DFT results

Formula  Symmetry  System  Theory  avg. NN distance rNN [Å]  z_max − z_min of the slab's atomic positions [Å]  Shortest interatomic contact [Å]
KCsTe3  Cmc21, No. 36  (110)-oriented surface, thickness t = 6.9 Å  GGA-PBE  3.149  5.999  2.805
W2TaSi6  C2/m, No. 12  (100)-oriented surface, thickness t = 15.8 Å  r²SCAN  2.575  14.28  2.504